DFT-r2SCAN run on Ba-Y-Mg compound BaYMg17 (R3m) finished: volume = 25 Å³/atom
DFT-r2SCAN run on Zr-Ti-Mn-Al compound Zr35Ti36MnAl36 (R-3m) finished: volume = 18 Å³/atom
PBE0 run on lithium zinc oxide (Li10Zn4O9) (P42/nmc) finished: volume = 9 Å³/atom
HSE06+D3 run on Pb4SnTeS4 (R3m) finished: volume = 26 Å³/atom
r2SCAN+U run on MgCoP4O12 (C2/c) finished: volume = 12 Å³/atom
DFT-r2SCAN run on YIn3Se6 (R3) finished: volume = 27 Å³/atom
DFT-HSE06 run on Be2GeSiP4 (I-4) finished: volume = 17 Å³/atom
DFT-r2SCAN run on Pr2WN4 (Fddd) finished: volume = 17 Å³/atom